Computed values

With LDA, we obtain for LiVO2 (space group R3m) (remark: doubtful) a volume per atom of 8.2 A^3/atom.
Calculations on HfZrTiN3 (space group P3m1) with PBEsol yield a volume per atom of 10.8 A^3/atom.